Within HSE12, full-Heusler Co<sub>2</sub>MnGa (ε_[110] = +1.6%, uniaxial) is found to have a density of states within about 0.2 eV of the Fermi level of 0.204 states/eV per atom, a spin polarisation near the Fermi level of 10.94 % and a largest spin moment on one atom of 4.149 μB. As measured, unstrained Co2MnGa (L21, Fm-3m) has an ordered moment of 3 μB (for Mn).